DFT results

Pt3TeSe5 [P3m1], neutral Pt vacancy (V(Pt)) (site 2 of 3), 36-atom cell, from the pure elements / PET-MAD-S 1.6 (machine-learned potential) (remark: doubtful: it includes the strain energy of another functional's geometry) / defect formation enthalpy ΔH_f: 2.5 eV
GaIn4P3As2 [Cm], neutral antisite In on the P sublattice (In(P)) (site 1 of 3), 30-atom cell, from the pure elements / MACE-MPA-0 (machine-learned potential) / defect formation enthalpy ΔH_f: 1.1 eV
TiZrS2Se2 [P-3m1], neutral Zr vacancy, 24-atom cell, from the pure elements / rev-vdW-DF2 / defect formation enthalpy ΔH_f: 6.6 eV
CaZn2Sb2 [P-3m1], neutral Sb vacancy, 30-atom cell, from the pure elements / GGA-PBE / defect formation enthalpy ΔH_f: 2.0 eV
MnS [R-3m], neutral native S interstitial (S(i)), 28-atom cell, Mn-rich / PET-OMat-S (machine-learned potential) / defect formation enthalpy ΔH_f: 3.4 eV
TaScB4 [Pmmm], neutral Sc vacancy (V(Sc)), under -1.5% of biaxial strain in the (001) plane ({10-10} on the underlying hexagonal axes), 24-atom cell, from the pure elements / GGA-PBEsol (remark: doubtful: it includes the strain energy of another functional's geometry) / defect formation enthalpy ΔH_f: 5.1 eV
Hf3SSe5 [Cm], neutral Hf vacancy (next to 1 S and 5 Se), 27-atom cell, from the pure elements / RPBE (remark: doubtful: it includes the strain energy of another functional's geometry) / defect formation enthalpy ΔH_f: 6.7 eV
wurtzite GaN [P63mc], neutral interstitial H atom (H(i)), 36-atom cell, N-rich / GGA-PBE (remark: doubtful: it includes the strain energy of another functional's geometry) / defect formation enthalpy ΔH_f: 3.3 eV